First-principles data

Ta$_{4}$NbC$_{5}$ (R-3m, No. 166), Hf$_{Ta}$ center (site 2 of 2), 25% Hf
functional: DFT-PBE
density of states within about 0.4 eV of the Fermi level: 0.285 states/eV per atom